Calculated properties

1. a-InGaZnO4 model prepared by cooling at 270 K/ps, O atom (bonded to 1 In, 1 Ga and 2 Zn at 1.89 to 2.22 Å), non-defective cell, melt-quench realization 6: HSE06 on r2SCAN geometries (remark: such values missed their lab check; a learned potential made the glass) ¹⁷O quadrupolar coupling constant C_Q 3.10 MHz